DFT results

amorphous HfO2 with 6.7 OH per nm², reaction [C6H6N]* + InMe3 → Me* + [C6H6N]InMe2 (InMe3 = trimethylindium) at a full inhibitor layer of aniline (bound by aniline + OH* → C6H6N* + H2O; 4.2 per nm²), less one molecule per cell,, 1.19 nm² cell, gas at 10 Pa | transition-state theory on HSE06-D3(BJ)//r2SCAN+rVV10 (remark: not checked against measurements; from a constrained structure, not a true saddle; one patch of a glass that a learned potential made; the products lie above the transition state; with estimated vibrations) | common logarithm of the forward reaction rate coefficient (per second, from the adsorbed state) at 250 °C -1.1